Computed values

- hexagonal 2H-MoSe2 (P63/mmc) with Mo sites 3.12% occupied by Nb (5.0×10²⁰ dopants/cm³), periodically doped bulk layered solid, neutral dopants, cell held at the pristine r2SCAN+rVV10 size and shape, no spin-orbit interaction: LAK on r2SCAN+rVV10 geometries (remark: not checked against measurements; the sampled k-points may miss some valleys) Fermi energy below the valence band edge for jellium doping of the pure host to the same hole density 0.243 eV
- SiGe (F-43m) with In on 3.12% of the Si sites (7.3×10²⁰ cm⁻³), ordered alloy, periodic array of neutral dopants, at the undoped r2SCAN lattice, no spin-orbit coupling: r²SCAN (remark: not checked against measurements) EF depth below EV (undoped host in the RBA, same hole density p) 0.296 eV, g(EF) of the undoped host in the rigid-band model at equal hole concentration 4e+21 per eV per cm³
- 4H-SiC:B (P63mc, [B] = 3.0×10²¹ cm⁻³, 6.25% of Si sites), ordered array of neutral impurities on hexagonal (h) sites, 4 nearest-neighbor C, pure host's r2SCAN lattice, local symmetry 3m, spin-orbit coupling neglected: TASK on r2SCAN geometries (remark: not checked against measurements; another form is close in energy, and other methods may prefer it) Fermi energy below the valence band edge for jellium doping of the pure host to the same hole density 0.345 eV
- hexagonal 2H-MoS2 (P63/mmc) with S sites 2.08% occupied by P (7.7×10²⁰ dopants/cm³), periodically doped bulk layered solid, neutral dopants, cell held at the pristine r2SCAN+rVV10 size and shape, no spin-orbit interaction: r2SCAN on r2SCAN+rVV10 geometries (remark: not checked against measurements) Fermi energy below the valence band edge for jellium doping of the pure host to the same hole density 0.380 eV